According to optB88-vdW, Ca2Y4PtAu5 in I4/mmm, no. 139 (remark: doubtful: it includes the strain energy of another functional's geometry) has an energy of mixing from CaY2Au3 and CaY2Pt3 in the P4/mmm structure of -4.478 meV/atom.